Simulation summary

GdO₃H₃ (P2₁), compare: structure
functional: RPBE against the same structure
E − E_ref (RPBE, ref: lower-energy structure in the trial report): 12 meV per atom

ZnPd₂Zr (Fm3̄m), compare: structure
functional: RPBE against the same structure
E − E_ref (RPBE, ref: lower-energy structure in the trial report): 26 meV per atom